Computed values

C2 P1 Sn1 V4 (P-6m2)
functional: r²SCAN
electronic DOS at the Fermi energy: 0.56 per eV per atom